DFT results

DD-RSH-CAM run on h-BN in P63/mmc, interstitial Pt finished: distance from the Pt atom to its nearest neighbour, N (charge +2) = 2.34 Å, distance from the Pt atom to its nearest neighbour, N (charge +1) = 2.09 Å, distance from the Pt atom to its nearest neighbour, N (charge 0) = 2.08 Å, distance from the Pt atom to its nearest neighbour, B (charge -2) = 2.12 Å
DFT-HSE06 run on alpha-Si3N4, platinum-for-silicon substitution, on the 6c site with 4 N neighbours at a mean 1.74 Å finished: distance from the Pt atom to its nearest neighbour, N (charge +2) = 1.83 Å, displacement of the Pt atom from the lattice site (charge +2) = 0.33 Å, distance from the Pt atom to its nearest neighbour, N (charge +1) = 1.84 Å, displacement of the Pt atom from the lattice site (charge +1) = 0.35 Å, distance from the Pt atom to its nearest neighbour, N (charge 0) = 1.85 Å, displacement of the Pt atom from the lattice site (charge 0) = 0.39 Å
DFT-r2SCAN run on wurtzite AlN in P6_3mc, hexagonal, interstitial platinum finished: distance from the Pt atom to its nearest neighbour, N (charge +4) = 2.09 Å, distance from the Pt atom to its nearest neighbour, N (charge +3) = 2.12 Å, distance from the Pt atom to its nearest neighbour, N (charge +1) = 1.95 Å, distance from the Pt atom to its nearest neighbour, N (charge 0) = 2.00 Å, distance from the Pt atom to its nearest neighbour, Al (charge -2) = 2.25 Å
DD-RSH-CAM run on α-GaN, platinum-for-gallium substitution finished: distance from the Pt atom to its nearest neighbour, N (charge +3) = 1.90 Å, displacement of the Pt atom from the lattice site (charge +3) = 0.07 Å, distance from the Pt atom to its nearest neighbour, N (charge +2) = 1.95 Å, displacement of the Pt atom from the lattice site (charge +2) = 0.08 Å, distance from the Pt atom to its nearest neighbour, N (charge +1) = 2.01 Å, displacement of the Pt atom from the lattice site (charge +1) = 0.02 Å